DFT results

Crystal; Space group; System; Method; Calculated band gap [eV]
tetragonal BeP₂ (beryllium diphosphide); P4₁2₁2, no. 92; (001) surface plane, 12.7 Å film; MS2; 1.77
tetragonal PRu₂SiSr (100) surface; I4mm, no. 107; 4.1 Å film; HSE06; 0.00